First-principles data

SnHfO₄ in P2₁/m, #11 by r²SCAN -> minimum nearest-neighbour distance 2.012 Å
Ru₄HfSrSi₄ in C2/m, #12 by GGA-PBEsol -> minimum nearest-neighbour distance 2.303 Å
Ni2AuAg in C2/m by GGA-PBE -> minimum nearest-neighbour distance 2.682 Å
Pb₃Se₂Te in C2/c, #15 by r²SCAN -> minimum nearest-neighbour distance 3.049 Å
InGa2Al2As5 in Cm by GGA-PBE -> minimum nearest-neighbour distance 2.477 Å
arsenopyrite-type CoSb₂ by GGA-PBEsol -> minimum nearest-neighbour distance 2.478 Å
Cu₅Ni in C2/m, #12 by GGA-PBEsol -> minimum nearest-neighbour distance 2.489 Å
Bi₄Ni₃ in C2/m, #12 by GGA-PBEsol -> minimum nearest-neighbour distance 2.661 Å
AlBN₂ in Cm, #8 by GGA-PBEsol -> minimum nearest-neighbour distance 1.496 Å
MgGeO₃ in C2/m, #12 by GGA-PBE -> minimum nearest-neighbour distance 1.777 Å
ordered Zr₀.₅Ti₀.₅GeSi in C2, #5 by GGA-PBEsol -> minimum nearest-neighbour distance 2.608 Å
ordered NiGe₀.₅Si₀.₅ in P2₁/m, #11 by GGA-PBEsol -> minimum nearest-neighbour distance 2.262 Å
ordered BiSbSe₁.₅Te₁.₅ in Cm, #8 by GGA-PBE -> minimum nearest-neighbour distance 2.734 Å
ordered PbS₀.₂₅Se₀.₂₅Te₀.₅ in C2/m, #12 by GGA-PBEsol -> minimum nearest-neighbour distance 2.985 Å
FeAl in Pm-3m, (110) surface, 4.1 Å film by GGA-PBE (remark: doubtful) -> minimum nearest-neighbour distance 2.571 Å
ordered W₀.₆Mo₀.₄ in C2/m, #12 by LDA -> minimum nearest-neighbour distance 2.709 Å
ordered In₀.₂₅Ga₀.₇₅As₀.₇₅Sb₀.₂₅ in Cm, #8 by GGA-PBEsol -> minimum nearest-neighbour distance 2.419 Å
NiFeB₂ in P2₁/m, #11 by GGA-PBEsol -> minimum nearest-neighbour distance 1.794 Å
Ga3PAsSb in Cm by GGA-PBE -> minimum nearest-neighbour distance 2.391 Å
Ti₅C₂N₃ in C2/m, #12 by GGA-PBE -> minimum nearest-neighbour distance 2.126 Å
PbSnS2 in C2/m by GGA-PBEsol -> minimum nearest-neighbour distance 2.864 Å
ZnCd₂S₃ in C2, #5 by GGA-PBEsol -> minimum nearest-neighbour distance 2.330 Å
TaTiGeSi₃ in C2, #5 by GGA-PBEsol -> minimum nearest-neighbour distance 2.537 Å
Lu₂Si₂O₇ in C2/m, #12 by GGA-PBEsol -> minimum nearest-neighbour distance 1.641 Å